PBEsol predicts that ScRhZn3Cd in R3m, no. 160 (remark: doubtful: the cell and its end members may not have kept one structure) has a mixing enthalpy with respect to F-43m ScRhZn4 and F-43m ScRhCd4 of 38.56 meV per atom. r2SCAN gives ScRhZn2Cd2 in Imm2, no. 44 (remark: doubtful: the cell and its end members may not have kept one structure) a mixing enthalpy with respect to F-43m ScRhZn4 and F-43m ScRhCd4 of 53.56 meV per atom.